Simulation summary

methylated amorphous SiO2 (a model of SiOCH), with 2.8 Si-CH3 and 1.4 OH per nm², carrying the product of O-H* + RuCp2 → O-Ru(C5H5)* + CpH, H2 adsorbed, simulation cell cross-section 1.45 nm² | rev-vdW-DF2//r2SCAN+rVV10 (remark: not checked against measurements; one patch of a glass that a learned potential made; the slab may have a lower form) | molecular adsorption energy (negative if bound) -0.40 eV
Al-substituted In2O3 (Ia-3, 3.12% of In atoms replaced, dopant density 9.5×10²⁰ cm⁻³), periodic supercell, dopant charge state q = 0, site next to 6 O, undoped r2SCAN cell parameters, site point group -3, SOC not included | TASK on r2SCAN geometries (remark: not checked against measurements; another form is close in energy, and other methods may prefer it) | number of free carriers per dopant in the host's bands 0.00
splitting of SiH3CH2CHCH2* into SiH2CH2CHCH2* and H* on the CoSi2(111) facet | non-spin-polarized r2SCAN+rVV10//rev-vdW-DF2 (remark: the same calculation in rev-vdW-DF2 missed its lab check; these minima needn't be the lowest) | forward barrier from the local minimum just before the transition state 0.172 eV | reverse barrier from the local minimum just after the transition state 0.902 eV
pair of neutral Cr and Au atoms in vacuum, lowest-energy state found, with respect to the isolated atoms | scalar-relativistic r2SCAN (remark: not checked against measurements) | interaction energy (2.2 Å apart) -1.923 eV
clean W(110) single-crystal surface, ordered monolayer of the alcohol C4H10O (R-OH → RO* + ½ H2, R = butyl), 4.04 × 10¹⁴ molecules/cm², 2 per cell | optB88-vdW on rev-vdW-DF2 geometries (remark: this kind of calculation missed its lab check; such changes were mostly too negative; noisy by about 0.05 eV) | change in work function on coating -2.17 eV
gaseous AlMe(CH2Ph), name: (benzyl)(methyl)aluminium | ωB97M-V//ωB97X-D3(BJ) (remark: not checked against measurements) | adiabatic electron affinity 1.25 eV
hydrogen in-diffusion at the stepped Mo(321) surface, 1.8 × 10¹⁴ H atoms/cm², from the preferred adsorption site to the preferred site up to 2.15 Å below the surface | RPBE on rescaled rev-vdW-DF2 geometries | overall barrier (without zero-point energy) 1.45 eV
solution-phase reaction CH3C(O)OOH + Si(OH)(CH3)(SiH3)2 → CH3COOH + Si(OH)(CH3)(SiH3)(OSiH3) (solvent: water), undissociated species, c = 1 mol/L, pure H2O as implicit solvent only | DLPNO-CCSD(T)/CBS//B3LYP-D4 plus ωB97M-V/SMD solvation (remark: checked against only a few measurements) | Gibbs energy of reaction at 25 °C -543.9 kJ/mol
wurtzite aluminium nitride, nitrogen monovacancy (V(N)), total spin moment of 1 μB in the +2 charge state and 0 μB in the +1 charge state | r2SCAN + one-dimensional multiphonon theory with HSE06 coupling (remark: such values missed their lab check badly, and real capture can be far faster) | direct multiphonon capture cross-section at 300 K (hole capture at charge +1) 1.5e-20 cm²
amorphous InGaZnO_x (In/Ga/Zn molar ratio 4/2/3), In atom (neighbours O at 2.19, 2.19, 2.20, 2.23 and 2.24 Å; H at 1.83 Å; nearest metal Ga at 2.95 Å; 1.83 Å from the defect) at an O vacancy holding one H (charge -1; as H on metal; the missing O was bonded to 3 In; nearest metals In at 1.4 Å, In at 2.1 Å, In at 2.3 Å, Zn at 2.9 Å and Zn at 3.3 Å) | LAK ΔSCF on r2SCAN geometries (remark: not checked against measurements; a learned potential made the glass; it may ionize in a larger cell; metals trap two of the electrons, and in HSE06 such forms are almost never as stable as charge +1; without the cell's charged background, about 0.2 eV higher per unit of positive charge) | core-level In 3d binding-energy shift (relative to its element's mean in the defect-free film) -0.29 eV
gaseous Se(SiH3)Cl⁻, doublet, anion of: chloro(silyl)selenium | ωB97X-D3(BJ) | Hirshfeld charge on the Se atom -0.31 e | Hirshfeld charge on the silyl ligand -0.19 e | Hirshfeld charge on the Cl atom -0.50 e | Hirshfeld spin population on the Se atom 0.67 | Hirshfeld spin population on the silyl ligand 0.04 | Hirshfeld spin population on the Cl atom 0.29
gaseous SiH3OCH(CH3)2, at 10 Pa with 100 Pa N2 as the bath gas | unimolecular rate theory on ωB97M(2)//PBE0-D3(BJ) (remark: the same calculation in ωB97M-V missed its lab check on main-group rates) | log10 of the total one-step unimolecular decomposition rate in s⁻¹ (100 °C) -22.0 | log10 of the total one-step unimolecular decomposition rate in s⁻¹ (200 °C) -14.5 | log10 of the total one-step unimolecular decomposition rate in s⁻¹ (300 °C) -9.6 | log10 of the total one-step unimolecular decomposition rate in s⁻¹ (400 °C) -6.1 | temperature at which the total one-step unimolecular decomposition rate reaches 0.01 s⁻¹ 570 °C
coplanar C_S–V_S defect pair in 2D 2H-WS2 (free-standing monolayer) | rev-vdW-DF2 (remark: not checked against measurements) | binding energy (positive if they attract) (between neutral defects) -0.04 eV
amorphous InGaZnO_x (In/Ga/Zn molar ratio 1/3/2), O atom (bonded to 1 Ga and 2 Zn; 3.14 Å from the defect) at an O vacancy (charge +2; the missing O was bonded to 1 In, 1 Ga and 1 Zn; nearest metals Zn at 2.4 Å, In at 2.5 Å, Ga at 2.8 Å, Zn at 3.1 Å and Zn at 3.3 Å) | LAK on r2SCAN geometries (remark: such values missed their lab check; a learned potential made the glass; the sign means little, as η is near 1) | quadrupole coupling C_Q of ¹⁷O -4.01 MHz
Ta2Co (I4/mcm, no. 140), cell and coordinates from the r²SCAN meta-GGA | r2SCAN with spin–orbit coupling | product ρλ of resistivity and mean free path (constant mean free path, along a) 13.3 ×10⁻¹⁶ Ω m² | product ρλ of resistivity and mean free path (constant mean free path, along c) 13.5 ×10⁻¹⁶ Ω m² | product ρλ of resistivity and mean free path (constant mean free path, from the conductivity's mean over directions) 13.4 ×10⁻¹⁶ Ω m²
amorphous In-Ga-Zn oxide (In:Ga:Zn = 1:1:2), O atom (neighbours Ga at 1.83 Å (which has 4 O), Zn at 2.16 Å (5 O), Zn at 2.18 Å (5 O), In at 2.19 Å (5 O); 3.35 Å from the defect) at an O vacancy (charge +2; the missing O was bonded to 2 In and 2 Zn; nearest metals Zn at 1.7 Å, In at 2.6 Å, Ga at 3.0 Å, Zn at 3.1 Å and Zn at 3.2 Å) | r2SCAN with half a core hole (remark: such values missed their lab check; a learned potential made the glass; includes a lasting rearrangement of the glass) | shift of the onset of the O K-edge absorption (relative to the same atom without the defect) -0.64 eV | shift of the centroid of the O K-edge absorption (relative to the same atom without the defect) -0.01 eV
low-density amorphous structure of InGaZnO4 at 5.53 grams per cubic centimetre, O atom (neighbours Zn at 1.85 Å (which has 4 O), In at 2.11 Å (4 O), In at 2.15 Å (6 O); 2.87 Å from the defect) at an O vacancy (charge +1; the missing O was bonded to 2 In and 1 Ga; nearest metals In at 1.9 Å, In at 2.2 Å, Ga at 2.9 Å, Ga at 3.2 Å and Zn at 3.2 Å) | LAK on r2SCAN geometries (remark: not checked against measurements; a learned potential made the glass; this form is never the stable one in HSE06) | isotropic ¹⁷O hyperfine coupling -59.5 MHz | principal ¹⁷O hyperfine value (smallest in size) -47.7 MHz | principal ¹⁷O hyperfine value (middle in size) -48.0 MHz | principal ¹⁷O hyperfine value (largest in size) -82.8 MHz
iridium (Fm-3m, no. 225), under [211] uniaxial tensile stress | DFT-PBEsol (remark: the same calculation in r2SCAN missed its lab check; in r2SCAN an instability sets in before the peak) | ideal tensile strength (first peak of the true stress) 42.8 GPa
gaseous TaFCl4 | PBE0-D3(BJ) | Ta-F distance (centre to ligand) 1.870 Å | shortest Ta-Cl distance (centre to ligand) 2.263 Å | longest Ta-Cl distance (centre to ligand) 2.314 Å | intrinsic atomic orbital charge on the central Ta 1.49 e | Bader charge on the central Ta 2.73 e
amorphous W50Si20N30 with one added Al atom, relaxed from the largest voids, site-averaged | RPBE on r2SCAN geometries (remark: the same calculation in r2SCAN missed its lab check; a learned potential made the glass; the glass settled further at some sites; single hops understate the barrier to diffusion) | barrier of the easiest single hop 1.18 eV | solution energy at the easiest hop's saddle (against bulk Al) 1.14 eV
an O vacancy near the interface of amorphous Al2O3 on amorphous In3GaZn2O8, 2.2 Å into the amorphous Al2O3 from interface 1, total charge +2, reaction: H in the O vacancy + H on a nearby anion → the vacancy + H2 | HISS (remark: one path at one site in one model; not checked against measurements) | reverse barrier 0.25 eV
pair of neutral Al and Mo atoms in vacuum, CM-frame energies, classical scattering off the repulsive wall of the lowest electronic state found | scalar-relativistic PBE0 (remark: not checked against measurements) | momentum-transfer cross section (at 100 eV) 3.73 Å² | momentum-transfer cross section (at 300 eV) 2.19 Å² | momentum-transfer cross section (at 1000 eV) 1.05 Å² | momentum-transfer cross section (at 3000 eV) 0.500 Å²
gas-phase reaction AlH2(nPr) → AlH2 + nPr | a collision-limit estimate on ωB97M(2)//PBE0-D3(BJ) (remark: not checked against measurements) | log10 of an upper bound on the high-pressure rate constant in s⁻¹ (200 °C) -17.8 | log10 of an upper bound on the high-pressure rate constant in s⁻¹ (300 °C) -11.4 | log10 of an upper bound on the high-pressure rate constant in s⁻¹ (400 °C) -7.0
β-Si3N4(0001) surface without terminating groups, etch step COF2(g) → COF (on 1 N and 1 Si) + F (on 1 Si) (COF2 breaking its C-F bond), supercell cross-section 1.50 nm² | r2SCAN+rVV10 (remark: not checked against measurements; the path starts from an adduct; the surface is metastable, as it has a lower form) | adsorption energy before reaction (negative if bound) -3.18 eV